First-principles data

formula	space group	system	method	result
orthorhombic Pd4Co2Fe3Mn	Pmm2	-	r2SCAN meta-GGA	mass per unit volume 9.450 g/cm3; average nearest-neighbor distance 2.587 Å; lattice parameter a 2.688 Å; unit-cell edge length b 3.755 Å; cell parameter along the c axis 13.33 Å; mean bond length between the Pd site and its 12 nearest neighbours 2.682 Å
hexagonal Hg3Ni2Zr	P6/mmm	-	DFT-LDA	DOS within ~0.2 eV of E_F 0.788 states/eV per atom
trigonal Al5InAs3P3	P3m1	at 6 GPa	r2SCAN50	cell volume per atom 20.6 Å3/atom
K2NiF4-type distrontium stannate	I4/mmm	-2% uniaxial strain along [110]	PET-OMAD-S (machine-learned potential)	cell volume per atom 14.6 Å3/atom